First-principles data

HfMgGeO5 (Cmc21) / PBEsol / heat of formation: -2.61 eV/atom